First-principles data

[GGA-PBE] orthorhombic strontium tungsten oxide (Sr2WO5) in Pnma, no. 62, +3% biaxial strain in the (001) plane: volume = 15 Å³ per atom
[r²SCAN] trigonal Sn2CGe in P3m1, no. 156: density of states within about 0.2 eV of the Fermi level = 0.337 states/eV per atom
[AM05] tetragonal scandium tantalum oxide (ScTaO4) in I-4m2, no. 119, on the lattice of YTaO4: calculated smallest direct gap = 2.876 eV
[GGA-PBEsol] orthorhombic intermetallic Au3Ag3Sn2 in Pmm2, no. 25, -0.8% uniaxial strain along [010] (remark: doubtful): density of states within about 0.2 eV of the Fermi level = 0.314 states/eV per atom